Calculated properties

Formula; Case; Method; Remark; ICOHP(Cl-Hf), mean for added Cl bonded to 2 Hf [eV]; ⟨ICOBI⟩(Cl–Hf), added Cl, CN_Hf = 2
Cl-substituted a-HfO2 (initially bare, 7.5 O nm⁻² replaced, 2 Cl for each); 1.20 nm² surface cell; r²SCAN+rVV10; "a rebuilt layer, which a real surface needn't reach; from a provisional projection; one patch of a glass that a learned potential made; the slab may be too thin"; -3.48; 0.52